With r2SCAN+rVV10, we obtain for monoclinic Cu<sub>2</sub>HgSiTe<sub>2</sub>Se<sub>2</sub> (space group C2, monoclinic) a largest eigenvalue of κ<sub>lat</sub> (r2SCAN, phonon BTE, T = 300 K) of 1.73 W/(m·K). Calculations on triclinic CuTiO<sub>3</sub> (copper titanate) (space group P-1, triclinic) with r2SCAN+U yield a maximum local magnetic moment of 0.71 μ_B, a magnetization of 0.00 T and a FM stabilisation energy against the most favourable competing order of -5 meV per magnetic atom. With r2SCAN, we obtain for C14 zirconium dialuminide (space group P6<sub>3</sub>/mmc, hexagonal) a spectral width of the hyperbolic region of 0.00 eV, a chroma in the L*a*b* color space of 0.0, a CIELAB lightness of 78.4, an a* of 0.00, a CIE b* of 0.0 and a lowest plasma energy E<sub>p</sub> over electric-field directions of 2.12 eV. Calculations on ruarsite (RuAsS) (space group P2<sub>1</sub>/c, monoclinic) with a photodiode's simulation (drift-diffusion, with HSE06's gap and AMSET on r2SCAN's bands) (remark: for evenly absorbed light, since the calculation absorbs none) yield a photodetector bandwidth of 2.87 GHz and a saturation photocurrent density of 1093.7 A/cm².